Calculated properties

The reaction [C2H3O2]* + Ru(EtCp)(NC4H4) → EtCp* + [C2H3O2]Ru(NC4H4) (Ru(EtCp)(NC4H4) = (ethylcyclopentadienyl)(pyrrolyl)ruthenium) at a full inhibitor layer of acetic acid (bound by AcOH + OH* → C2H3O2* + H2O; 0.7 per nm²) on SiOCH model surface of methylated a-SiO2 (2.8 Si-CH3/nm², 1.4 OH/nm²) (1.45 nm² cell, gas at 10 Pa) was studied in transition-state theory on rev-vdW-DF2//r2SCAN+rVV10 (remark: not checked against measurements; a higher saddle may lie on the way; from a constrained structure, not a true saddle; one patch of a glass that a learned potential made; the constraint may raise the top; the slab may have a lower form; with estimated vibrations), where its log10 of the rate constant of the reaction from the adsorbed state in s⁻¹ (250 °C) equals -23.9. Within transition-state theory on optB88-vdW//r2SCAN+rVV10, the reaction [C2H3O2]* + Hf(NEtMe)4 → NEtMe* + [C2H3O2]Hf(NEtMe)3 (Hf(NEtMe)4 = tetrakis(ethylmethylamido)hafnium) at a full inhibitor layer of acetic acid (bound by AcOH + NH2* → C2H3O2* + NH3; 4.3 per nm²) on amorphous Si3N4 with 4.3×10¹⁴ cm⁻² NH2 and 4.3×10¹⁴ cm⁻² NH (1.16 nm² cell, gas at 10 Pa) (remark: not checked against measurements; crowded by its periodic images; from a constrained structure, not a true saddle; its edge-sharing tetrahedra may be unusually reactive; one patch of a glass that a learned potential made; the slab has a lower form; with estimated vibrations) is found to have a log10 of the rate constant of the reaction from the adsorbed state in s⁻¹ (250 °C) of -17.0.